Simulation summary

* Te3SeO8 (Pm): HSE06+D3 (remark: doubtful: the cell and its end members may not have kept one structure) mixing enthalpy with respect to Pmc21 SeO2 and Pmc21 TeO2 0.692 meV/atom